DFT results

Compound; Symmetry; System; Theory; Remark; Computed Eg [eV]; experimental value
rutile tin dioxide; -; +2.4% uniaxial strain along [100]; mBJ; -; 2.62; SnO2 (P42/mnm): band gap 3.6 eV (n-type)
SrAl4O7; C2/c; +2% uniaxial strain along [010]; HSE06; -; 5.40; SrAl4O7 (C2/c): optical gap 5.11 eV (powder, doped with 15% Dy3+, combustion synthesis, UV absorption)
RbAgTiF₆ (rubidium silver titanium fluoride); No. 149; on the lattice of KAgTiF6; HSE06; -; 4.83; -
arsenic triselenide; No. 164; -; HSE06+D3(BJ); -; 0.92; As2Se3 (amorphous): optical gap 1.7 eV (optical absorption edge)
TaZrB₄ (tantalum zirconium boride); No. 191; -; mBEEF; -; 0.00; -
Fe₆Co₄NiPd intermetallic; No. 12; -; r2SCAN; doubtful: it relaxed to a cell whose proportions differ from the given one's by over 8%; 0.00; -
Pb₂Ti₃O₈ (lead titanium oxide); No. 12; -; MN15-L; -; 2.33; -
CsAuMgTe₂ (cesium gold magnesium telluride); No. 67; -; HSE06; -; 2.87; -
D03 triiron silicide; -; -1.6% uniaxial strain along [001]; HSE06; -; 0.00; unstrained Fe3Si (Fm-3m): band gap 0 eV (metallic, no gap)
Ca₂AlGa₃Te₈ (calcium aluminum gallium telluride); No. 6; -; evGW0@PBEsol; -; 1.40; -
TiMo intermetallic; No. 139; -; HSE06; -; 0.00; -
ZrTiS₄ (zirconium titanium sulfide); No. 164; -2.25% biaxial strain in the (0001) plane, other dimensions held; PBEsol0; -; 1.51; -
IrCuZnAl intermetallic; No. 119; -; HSE06; -; 0.00; -
InGa3As2Sb2; Amm2; at 2 GPa; HSE06; -; 0.36; -
Ga₂B₄As₃Sb₃; No. 156; +2% biaxial strain in the (0001) plane, other dimensions held; M08-SO; -; 2.88; -
monoclinic barium bismuthate; No. 12; -; optB88-vdW; doubtful: the gap is so narrow that the bands may be crossed or inverted; 0.03; -
Ti₃MoIr₂ intermetallic; No. 65; +0.5% biaxial strain in the (001) plane; HISS; -; 0.00; -
La2Y2BiSb; Imma; -; HSE06; -; 0.00; -
La₂InGa₃Al₄ intermetallic; No. 38; -1.6% uniaxial strain along [001]; PBEsol; -; 0.00; -
ZrCoBi intermetallic; No. 216; +1% uniaxial strain along [110]; LDA; -; 1.01; -
Cu₂InGaO₄ (copper indium gallium oxide); No. 51; -; r²SCANh; -; 1.65; -
HfNbMn₂ intermetallic; No. 123; -; PBEsol+DMFT; -; 0.00; -
Al₅GaSn intermetallic; No. 123; -; HSE06; -; 0.00; -
Ca2BN2H; R-3m; -; HSE06; -; 4.23; -
rhodium diarsenide; No. 14; -; HSE06; -; 0.73; optical gap 1.15 eV (powder, 298 K, diffuse reflectance)
CsRbGe₂F₆; No. 6; -; HSE06; -; 4.99; -
B₃As₂Sb; No. 44; +3% uniaxial strain along [010]; HSE06; -; 1.24; -
KTl₂NbSe₄ (potassium thallium niobium selenide); No. 121; -; r2SCAN; -; 2.18; -
Cd₂MnI₅Cl; No. 8; -3% uniaxial strain along [100]; MVS; -; 2.56; -
Cd₄Pb₂SSe₅; No. 156; -; rev-vdW-DF2; -; 0.67; -
Sr₆SnO₈ (strontium tin oxide); No. 225; -; TASK; -; 4.52; -
ThCr2Si2-type LaCo₂P₂; -; -; LDA; -; 0.00; band gap 0 eV (a metal, no gap)